Calculated properties

* InSiSe₃ (space group P3̄1m): r2SCAN+rVV10 electron affinity of the monolayer 4.27 eV, vertical distance between the top and bottom atoms of a layer 3.54 Å, single-layer strain on separation from the parent crystal 0.0 %, interlayer d-spacing of the bulk 6.79 Å, shortest distance between atoms in adjacent layers 3.89 Å
* Sr₃Mn₂WO₉ (space group P3̄m1), (011̄1) face, top layer Mn₂WO₆, then Sr₃O₃: r2SCAN meta-GGA workfunction 4.61 eV
* OsSbS (space group P2₁/c), (100) face, top layer S, then Os: r2SCAN meta-GGA specific surface energy 1.44 J/m²
* KPt2S3 (space group R-3m), P on S's site: r2SCAN with HSE06 band edges 300 K emission peak width (FWHM) for capture of a VBM hole by the -1 charge state 0.33 eV
* ScAlCO (space group P63mc), Al vacancy: r2SCAN with HSE06 band edges (remark: further charges may be stable) no. of unpaired e⁻ (charge +3) 0.00, no. of unpaired e⁻ (charge -1) 2, no. of unpaired e⁻ (charge -2) 1, no. of unpaired e⁻ (charge -3) 0.00
* TaRhSn (space group F-43m), (331) surface, ending in half a plane of Ta over Sn: r2SCAN meta-GGA workfunction 4.02 eV
* BaZn₂Si₂O₇ (space group Cmcm), V_Ba defect: HSE06 hybrid DFT acceptor level (-1/0) above Ev 1.00 eV, acceptor level (-1/0) below Ec 4.26 eV, double acceptor level (-2/-1) above Ev 1.13 eV, double acceptor level (-2/-1) below Ec 4.14 eV
* wurtzite AlP, (101̄0) face, top layer AlP, then AlP: r2SCAN meta-GGA Δz of surface Al (positive away from the slab center) -0.50 Å, Δz of surface P (positive away from the slab center) 0.17 Å
* Sc₂NiPtC (space group P4/mmm), V_Sc× defect, Sc-rich: r2SCAN meta-GGA ΔM_tot 0.0 Bohr magnetons
* SrV₂O(PO₄)₂ (space group Pnma), (100) face, top layer Sr, then O, a half-occupied layer of O and P: r2SCAN+U on-site magnetic moment μ of the outermost V atoms 1.37 Bohr magnetons
* NiCoSe2 (space group P-4m2): r2SCAN+rVV10 vertical distance between the top and bottom atoms of a layer 2.84 Å, single-layer strain on separation from the parent crystal 0.4 %, interlayer d-spacing of the bulk 5.36 Å, shortest distance between atoms in adjacent layers 3.63 Å
* cubic SrZrO₃ (space group Pm3̄m), (100) face, top layer SrO, then ZrO₂, from the bulk band edges: HSE06 hybrid DFT valence band maximum below the vacuum level 5.45 eV